## In_6 on a bare (110)-oriented rutile TiO₂ substrate, no chemical reaction with the support
r2SCAN+rVV10 results
remark: this method missed its lab check; a larger cell may hold a lower, longer shape; depends on the slab's thickness; the flat form isn't level
E(heaped or upright) − E(flat-lying): 0.32 eV

## amorphous Ga-Zn oxide (Ga:Zn = 5:1), Ga atom (bonded to 5 O; 3.87 Å from the defect) at an O vacancy (charge +2; the missing O was bonded to 3 Ga; nearest metals Ga at 1.6 Å, Ga at 2.2 Å, Ga at 2.6 Å, Ga at 3.3 Å and Ga at 3.4 Å)
r2SCAN results
remark: such values missed their lab check; a learned potential made the glass; includes a lasting rearrangement of the glass
C_Q (e²qQ/h) of ⁷¹Ga: 19.7 MHz
electric-field-gradient (EFG) asymmetry η: 0.38

## 4H-carborundum, defect pair of a substitutional boron impurity at the carbon site and a substitutional phosphorus impurity at the carbon site, 4H polytype, charge state +1, S = 1/2, both on quasi-cubic C sites, approximately C1 symmetry
HSE06 results
summed spin population Σρ(B): 0.33 electrons
summed spin population Σρ(C): 0.36 electrons
summed spin population Σρ(P): 0.09 electrons
summed spin population Σρ(Si): 0.22 electrons

## amorphous In2O3, reaction In-O + H2S → In-SH + H-O of one molecule with one In-O bond, at one 2.15 Å bond picked as typical, with the attacked In bonded to 6 O, and the leaving O to 3 In at angles of 90° and 119° to the bond, in the product
r2SCAN+rVV10 results
remark: a learned potential made the glass; other bonds change too; the molecule falls apart with no barrier
In–O distance for the scissile bond (attacked to departing atom): 3.38 angstrom
In···S separation of the attacked centre and the guest molecule's S: 2.57 angstrom
separation between the incoming molecule's S and the transferred H: 2.68 angstrom
distance of the transferred hydrogen atom from the leaving oxygen atom: 0.99 angstrom

## GaN(101̄0) terminated by one OH per top Ga and one H per top N, after OH→Br substitution of 4.1 per nm², removal of one surface atom as GaBr3(g), 0.99 nm² surface cell
r2SCAN+rVV10 results
remark: not checked against measurements; an upper bound
ΔE_removal at the most favorable site found, with any ligands drawn from the surface: 6.55 eV

## short-circuited Pt(110)/ZrO₂(100)/Pt(110) capacitor with a tetragonal (P42/nmc) film, single-domain abrupt model, 8 cation planes, clamped to the polar phase's lattice, pseudocubic indices, fourfold axis in-plane along the polar phase's long axis, fcc Pt strained to the film
RPBE on r2SCAN+rVV10 geometries results
remark: not checked against measurements; the electrode is strained by up to 5.3%; an electrode reconstructed
magnitude of the out-of-plane electric field in the film: 0.2 MV/cm

## AlH2(EtCp) adsorbed on Al/Ru-terminated RuAl(110)
detailed balance with unit sticking on RPBE//rev-vdW-DF2 results
remark: the same calculation in rev-vdW-DF2 missed its lab check on binding energies; an adsorbate's ring lies on the surface, and has nearly left its metal
log10 of the thermal desorption rate constant k_des in s⁻¹ at 200 °C: -6.7
log10 of the thermal desorption rate constant k_des in s⁻¹ at 300 °C: -2.1
log10 of the thermal desorption rate constant k_des in s⁻¹ at 400 °C: 1.1

## Hf(NH)Cl₂* dissociation to HfNCl₂* + H* on the HfN(100) surface exposing both Hf and N
optB88-vdW//rev-vdW-DF2 results
remark: this method puts whole depositions too far uphill
Δ_rE for separately adsorbed species: -0.11 eV

## γ-InSe (R3m) with Cl on 2% of the Se sites (3.4×10²⁰ cm⁻³), bulk layered crystal, periodic array of neutral dopants, site beside 3 In (in its layer's upper half, along z), at the undoped r2SCAN+rVV10 lattice, no spin-orbit coupling
TASK on r2SCAN+rVV10 geometries results
remark: the same calculation in HSE06 missed its lab check
free-carrier optical mass for light polarised along c (rigid-band host, equal electron concentration): 0.358 m_0
optical effective mass normal to c of the undoped host at the same electron density in the rigid-band approximation: 0.364 m_0

## TiAl in P4/mmm, free-standing 1.85 nm thick (111) film, indices of the four-atom cell, 8 atomic layers, 300 K, current along [1-10]
r2SCAN results
remark: not checked against measurements; a lower magnetic state may have been missed; magnetic here, unlike the bulk, perhaps spuriously; functionals differ widely on its moments
conductance per unit width in the ballistic limit: 9.91 G₀/nm
ballistic electrical conductance divided by cross-section area: 0.415 ×10¹⁵ S/m²
(G_bal/A)/(G_bal/A)_bulk: 0.493
(σ/τ)/(σ/τ)_bulk at equal constant τ: 0.350
percentage of ballistic conductance carried by majority-spin electrons: 39 %

## cobalt metal in No. 194, self-supporting film (orientation (0001), thickness 1.19 nm), slab of 6 atomic layers, ordered Cl adlayer (9.6 atoms/nm²) on the top surface
PBEsol results
highest atom-resolved magnetic moment: 1.70 μ_B
min. on-site moment μ_min (negative if antiparallel to μ_max): 0.02 μ_B
sum of local magnetic moments per 13-atom cell: 19.37 μ_B

## amorphous multicomponent oxide with In, Ga and Zn cations in a mole ratio of 3:2:1, In atom (bonded to 5 O; 3.83 Å from the defect) at an O vacancy (charge 0; the missing O was bonded to 1 In, 2 Ga and 1 Zn; nearest metals In at 1.6 Å, Ga at 1.6 Å, Ga at 2.7 Å, Zn at 3.1 Å and Ga at 3.2 Å)
LAK on r2SCAN geometries results
remark: such values missed their lab check, which had only other elements; a learned potential made the glass; the structure isn't a minimum in HSE06
¹¹⁵In C_Q: -223 MHz

## SiO₂(101) (α-cristobalite, 4.9 single silanols/nm²), reaction O-W(NtBu)2(NMe2)* + H2O + H2O → O-W(NtBu)2(OH)* + HNMe2 + H2O (co-reactant's ligand exchange; following O-H* + W(NtBu)2(NMe2)2 → O-W(NtBu)2(NMe2)* + HNMe2; the grafted W is bonded to one O of the surface), 1.63 nm² supercell
transition-state theory on HSE06-D3(BJ)//r2SCAN+rVV10 results
remark: r2SCAN+rVV10 missed its lab check on barriers; the products lie above the transition state
log10 of the rate constant (s⁻¹) for reaction from the adsorbed state at 100 °C: 5.3
log10 of the rate constant (s⁻¹) for reaction from the adsorbed state at 200 °C: 6.2
log10 of the rate constant (s⁻¹) for reaction from the adsorbed state at 300 °C: 6.7
log10 of the rate constant (s⁻¹) for reaction from the adsorbed state at 400 °C: 7.1

## bare Al(111), ordered monolayer of the carboxylic acid C7HF5O2 (R-COOH → RCOO* + ½ H2, R = pentafluorophenyl), 4.15 molecules per nm², 2 per cell
BEEF-vdW on rev-vdW-DF2 geometries results
remark: not checked against measurements; a thicker slab binds a little more weakly
reaction energy per molecule relative to the uncoated surface and gas-phase molecules (negative = favorable): -2.14 eV

## amorphous multicomponent oxide with In, Ga and Zn cations in a mole ratio of 1:3:6, Zn atom (bonded to 4 O; 3.51 Å from the defect) at interstitial H (charge +1; as a hydroxyl; nearest metals Ga at 2.4 Å, Ga at 2.5 Å, Zn at 2.8 Å, In at 3.4 Å and Zn at 3.5 Å)
HSE06 on r2SCAN geometries results
remark: such values missed their lab check; a learned potential made the glass
⁶⁷Zn quadrupolar coupling constant C_Q: 13.0 MHz

## monoclinic ZrO2 in P21/c, Mg on Zr's site next to a vacancy of O, charge +1, spin 1/2, on the O site with 3 Zr at a mean 2.09 Å, about C1 symmetry, nucleus: Zr with 7 O at 2.09 to 2.34 Å, 3.9 Å from the atom with the most spin
DD-PBE0 on HSE06 geometries results
remark: this charge is never the stable one
integrated spin magnetization in the atom's Voronoi volume: -0.002 electrons

## interstitial H in amorphous SnO2, 156-atom sample no. 1, Fermi level at the conduction band minimum, against ½H2
DD-PBE0 results
remark: a learned potential made the glass; not checked against measurements
lowest defect formation energy over all sites, charge state +1: -1.49 eV
formation energy E_f at the most favorable site for charge -1, with the -1 state restricted to the hydride: 0.39 eV

## hydroxylated (1̄11) face of monoclinic-phase HfO₂ bearing 2.3 terminal and 2.3 bridging OH groups per square nanometer, O atom (bonded to C and Ti; one of 2 alike) of intact adsorbed Ti(OiPr)4, coverage 0.57 × 10¹⁴ cm⁻²
r2SCAN ΔSCF on r2SCAN+rVV10 geometries results
remark: its lab check passed, but had no case like this
O 1s binding energy (referenced to the vacuum level of the adsorbate-free surface, calibrated to one measured line): 536.01 eV
O 1s binding energy shift relative to the substrate peak: 0.80 eV
initial-state O 1s chemical shift referenced to the substrate signal: 0.35 eV
final-state relaxation term in BE(O 1s) − BE(substrate O 1s): 0.45 eV

## initially bare CoSi2(111), ending in a Si-Co-Si trilayer, after adsorbing 3.6 I per nm², reaction I(g) → I(surface), 1.10 nm² cell
RPBE//r2SCAN+rVV10 results
remark: not checked against measurements
average reaction energy from zero to this coverage: -1.96 eV

## the aqueous oxidation of the Si-Ge bond of SiH3-GeH3 (a cluster model of SiGe) by H2O2 with HF, 3 further explicit waters, etchant at 1 mol/L, its parts already together, an alternative to the lowest path found, one-step oxidation
ωB97M-V/C-PCM//B3LYP-D4 results
remark: this method missed its lab check; ωB97M-V's barriers for Ge and SiGe are far above those from measured etch rates
maximum Gibbs energy rise from the reactants or any minimum to a later transition state at 25 °C: 142.0 kJ/mol

## S/Mo(110) at a coverage of 7.2 atoms/nm², recoil ejection of S from the surface, S sitting 0.01 Å below the top atom, 4-fold coordinated to substrate Mo, one run after a 6.345 eV kick straight out along the normal, lateral cell area 0.84 nm², 0 K
r2SCAN molecular dynamics results
net potential-energy increase ΔE_p after 8.87 fs: 1.33 eV
net potential-energy increase ΔE_p after 19.83 fs: 3.38 eV
net potential-energy increase ΔE_p after 35.2 fs: 4.84 eV
net potential-energy increase ΔE_p after 53.36 fs: 5.39 eV
net potential-energy increase ΔE_p after 83.08 fs: 5.84 eV

## amorphous In-Ga mixed oxide with a molar In-to-Ga ratio of 3:1, O atom (neighbours Ga at 1.93 Å (which has 6 O), Ga at 1.94 Å (5 O), In at 2.04 Å (5 O)), sample 5, generated by quenching, no defect introduced, smeared by 1 eV, energy axis anchored to the peak position measured for ZnO
LAK with a full core hole on r2SCAN geometries results
remark: not checked against measurements; a learned potential made the glass
σ_peak (O K-edge absorption, 1st of 2 peaks): 1.22 Mb
O K-edge XANES peak height (absolute cross section, 2nd of 2 peaks): 0.70 Mb

## HF₂⁻-mediated Si–Ge bond breaking with NH₄⁺ participation in the SiGe model compound SiH₃-GeH₃ in water, microsolvated by 3 additional H2O, c(preassociated etchant) = 1 mol/L, competing associative path, not the lowest path found
LC-ωPBE-D3(BJ)/SMD//B3LYP-D4 results
remark: this method missed its lab check; ωB97M-V's barriers for Ge and SiGe are far above those from measured etch rates
maximum Gibbs energy rise from the reactants or any minimum to a later transition state at 25 °C: 100.8 kJ/mol

## Ru(tmm)(CO)3 adsorbed on Ru(10-15) precovered with 11.8 H per nm², 1.69 nm² cell, tmm: trimethylenemethane
r2SCAN+rVV10//rev-vdW-DF2 results
remark: the same calculation in rev-vdW-DF2 missed its lab check on clean surfaces; a ligand is bound by another atom than usual
ΔE_ads (negative for stable adsorption): -4.13 eV